an W atom occupying an Pd site in amorphous Pd78Cu6Si16 (averaged over the different sites) was studied in PBEsol on r2SCAN geometries (remark: not checked against measurements; a learned potential made the glass; sites were chosen for an easy hop of the host's atom), where its barrier to hop into a neighbouring Pd vacancy equals 0.60 eV.
Within RPBE on r2SCAN geometries, an Au atom occupying an Pd site in amorphous Pd78Cu6Si16 (averaged over the different sites) (remark: not checked against measurements; a learned potential made the glass; some hops end in hardly any well; sites were chosen for an easy hop of the host's atom) is found to have a barrier to hop into a neighbouring Pd vacancy of 0.21 eV.